formula	symmetry	theory	volume [Å³ per atom]
SnAl2SrBa2O9	P-3m1, no. 164	r2SCAN	12.4
ZnBeS2	Pmn2_1, no. 31	PET-MAD-S 1.6 (machine-learned potential)	16.9
Al2Mg2Te2Se3	C2/m, no. 12	r2SCAN+D3(BJ)	25.2
Pt3NiCo8W4	I4/mmm, no. 139	r2SCAN	12.4